Simulation summary

Crystal; Space group; Method; Average Bader volume of Cu [Å^3]; Average Bader volume of In [Å^3]; Average Bader volume of Te [Å^3]
Cu₃InTe₄; P4̄m2; r²SCAN+rVV10; 16.5; 24.4; 35.6